Calculated properties

silicon ad-atom on a free-standing WSi₂N₄ sheet one layer thick / rev-vdW-DF2 / most stable charge with Fermi level in mid gap 0.00 e
Ti on W's site in free-standing monolayer WSe2 (2H) under 2% biaxial compression / r²SCAN+rVV10 / most stable charge with Fermi level in mid gap -1 e
an adatom of Cl on free-standing monolayer 2H-WTe2 / r²SCAN+rVV10 (remark: a further charge may be stable) / most stable charge with Fermi level in mid gap -1 e
S-site CF substitutional in a freestanding trigonal-prismatic (2H) WS₂ monolayer / dielectric-dependent range-separated hybrid r²SCAN (remark: a charge is only barely stable) / most stable charge with Fermi level in mid gap -1 e / highest stable charge 1 e / lowest stable charge -1 e
2H-MoS2 in P63/mmc, interstitial N, with the pure elements as reservoirs / hybrid DFT (HSE06) (remark: a lower state may be missing; not checked against measurements) / most stable charge with Fermi level in mid gap 0.00 e
C_N(outer) in free-standing 1L MoSi₂N₄ / hybrid DFT (HSE06) / most stable charge with Fermi level in mid gap -1 e / highest stable charge 0.00 e / lowest stable charge -1 e
Fe on Zr's site in free-standing monolayer 1T-ZrS2 / rev-vdW-DF2 / most stable charge with Fermi level in mid gap 0.00 e
Mn_Mo + H adatom pair in a suspended 2H-MoSe₂ monolayer / rev-vdW-DF2 / most stable charge with Fermi level in mid gap 0.00 e
Al_Sn in free-standing puckered monolayer SnS / hybrid DFT (HSE06) / most stable charge with Fermi level in mid gap 1 e / highest stable charge 1 e / lowest stable charge -1 e
hydrogen ad-atom on a free-standing TiS₃ sheet one layer thick / r²SCAN+rVV10 / most stable charge with Fermi level in mid gap 1 e
Fe adsorbed on free-standing single-layer h-BN / rev-vdW-DF2 / most stable charge with Fermi level in mid gap 0.00 e